DFT results

r2SCAN predicts that LiCuMnF4 [Imma, orthorhombic] has a theoretical gap between occupied and unoccupied bands at the sampled k-points (may overestimate the band gap, reported as 0 below 0.1 eV) of 1.51 eV. PBE+U predicts that V3Fe2PbO8 [Ama2, orthorhombic] has a theoretical gap between occupied and unoccupied bands at the sampled k-points (may overestimate the band gap, reported as 0 below 0.1 eV) of 1.66 eV. r2SCAN gives NaMnTi3O8 [Cm] a theoretical gap between occupied and unoccupied bands at the sampled k-points (may overestimate the band gap, reported as 0 below 0.1 eV) of 0.41 eV. PBE+U predicts that Fe3PbSeO8 [Fdd2, orthorhombic] has a theoretical gap between occupied and unoccupied bands at the sampled k-points (may overestimate the band gap, reported as 0 below 0.1 eV) of 0.66 eV. r2SCAN predicts that BaV3O8 [P2_1/m, monoclinic] has a theoretical gap between occupied and unoccupied bands at the sampled k-points (may overestimate the band gap, reported as 0 below 0.1 eV) of 1.02 eV. r2SCAN predicts that Na2Mn3O7 [P-1] has a theoretical gap between occupied and unoccupied bands at the sampled k-points (may overestimate the band gap, reported as 0 below 0.1 eV) of 1.82 eV. PBE predicts that Dy2V12AlSn11 [P-6m2, hexagonal] (remark: 4f levels left out) has a theoretical gap between occupied and unoccupied bands at the sampled k-points (may overestimate the band gap, reported as 0 below 0.1 eV) of 0.00 eV. PBE+U predicts that LiCaNiF6 [P-31c] has a theoretical gap between occupied and unoccupied bands at the sampled k-points (may overestimate the band gap, reported as 0 below 0.1 eV) of 2.51 eV. PBE+U gives Sr4V6O13 [I-43m, cubic] a theoretical gap between occupied and unoccupied bands at the sampled k-points (may overestimate the band gap, reported as 0 below 0.1 eV) of 1.06 eV. PBE+U predicts that LiNi3O2F6 [P21/c] has a theoretical gap between occupied and unoccupied bands at the sampled k-points (may overestimate the band gap, reported as 0 below 0.1 eV) of 0.00 eV. r2SCAN predicts that Ag14Co2O9 [P-3, trigonal] has a theoretical gap between occupied and unoccupied bands at the sampled k-points (may overestimate the band gap, reported as 0 below 0.1 eV) of 0.00 eV. PBE+U predicts that K2La2Mn3O10 [I4/mmm, tetragonal] has a theoretical gap between occupied and unoccupied bands at the sampled k-points (may overestimate the band gap, reported as 0 below 0.1 eV) of 0.00 eV. PBE+U predicts that Gd2AuGa6Si4 [R-3m] has a theoretical gap between occupied and unoccupied bands at the sampled k-points (may overestimate the band gap, reported as 0 below 0.1 eV) of 0.00 eV. PBE gives Dy4Ni9Si4P [R-3m, rhombohedral] (remark: 4f levels left out) a theoretical gap between occupied and unoccupied bands at the sampled k-points (may overestimate the band gap, reported as 0 below 0.1 eV) of 0.00 eV. PBE gives Fe3Cu7Sn3 [P63] a theoretical gap between occupied and unoccupied bands at the sampled k-points (may overestimate the band gap, reported as 0 below 0.1 eV) of 0.00 eV. PBE+U predicts that Cs2Ni2O3F2 [C2/m, monoclinic] has a theoretical gap between occupied and unoccupied bands at the sampled k-points (may overestimate the band gap, reported as 0 below 0.1 eV) of 1.53 eV.